crystal, symmetry, system, functional, result
monoclinic ordered MoSSe0.5Te0.5, "C2/m, no. 12", "two-dimensional (2D) nanosheet, layer count 1", r²SCAN+D3(BJ), ΔE_f -0.70 eV per atom
tetragonal Y5Sc4Rh4, "I4/m, no. 87", "(1 0 1) slab, film 3.9 angstroms in thickness", DFT-PBEsol, density of states N(E) averaged over approximately E_F ± 0.2 eV 1.108 states/eV per atom